Calculated properties

a-SiO2 with 1.4 free OH/nm², one impact of a neutral 25 eV Ne atom, incident along the normal, aimed at a point 0.1 Å from the highest Si atom, on a line that passes 1.28 Å from O at the top and 1.96 Å from H 0.1 Å above the top, slab at 0 K; r²SCAN molecular dynamics (remark: not checked against measurements; the total energy wasn't well conserved; one trajectory, not a mean; a learned potential made the glass); kinetic energy of the reflected Ne 7.78 eV; share of its energy that the reflected Ne keeps 31.1 %
m-HfO2, Nb-La pair (NbHf–LaHf), net charge +2, spin quantum number 1, approx. C1 local symmetry; PBEsol on HSE06 geometries; net spin on all the Hf atoms -0.06 electrons; net spin on all the La atoms 0.03 electrons; net spin on all the Nb atoms 0.00 electrons; net spin on all the O atoms 2.03 electrons
near-interfacial O vacancy in the HfO2/GaAs(001) heterostructure (Ga-terminated substrate), 0.1 Å into the GaAs from interface 1, the upper cation-terminated (001) face of GaAs against HfO2, total charge 0, reaction: the O vacancy + H2 → 2 H on its cations; RPBE + transition-state theory with a kT/h prefactor (remark: one path at one site in one model; the products have a lower arrangement; not checked against measurements); log10 of the zero-point-corrected reverse rate per second (at 125 °C) 1.3; log10 of the zero-point-corrected reverse rate per second (at 400 °C) 6.3
wurtzite AlN (P63mc), Ca on Al's site next to a vacancy of Al, net spin 1 μB at charge +1 and 0 μB at charge 0; HISS (remark: the same atoms are lower as another defect; such barriers missed their lab check, and real ones can be far lower); Marcus capture barrier (hole capture at charge 0) 0.26 eV